Crystal  Symmetry  Theory  Remark  Enthalpy of formation [eV atom⁻¹]  measured
B20 NiSi  -  DFT (LDA)  doubtful: it includes the strain energy of another functional's geometry  -0.49  NiSi (Pnma): formation enthalpy = -20.6 kcal/mol (298 K)
orthorhombic Ti<sub>5</sub>Re<sub>3</sub> intermetallic  Pmm2  DFT-HSE06  -  -0.28  -
VWNb2S8  Pmm2  HSE06+D3(BJ)  doubtful: it includes the strain energy of another functional's geometry  -1.16  -
Hf10MoWCu4  Cmmm  DFT-PBEsol  -  -0.01  -